Simulation summary

NaLiMgZrSe4 (P2/m, no. 10)
functional: DFT-PBEsol
mean distance from Na to its 6 nearest neighbours: 2.868 Å
mean distance from Li to its 6 nearest neighbours: 2.858 Å